Simulation summary

## ordered BaS0.5Se0.5 (No. 123)
HSE results
calculated smallest direct gap: 2.982 eV

## Sr2AuAs (R3m)
B1WC results
calculated smallest direct gap: 1.089 eV

## Ba2HfZrO6 (Fm-3m)
GGA-PBEsol results
calculated smallest direct gap: 3.372 eV

## Na2Li2SnO4 (C2/m), -1.5% uniaxial strain along [100]
r2SCAN+D3(BJ) results
calculated smallest direct gap: 2.852 eV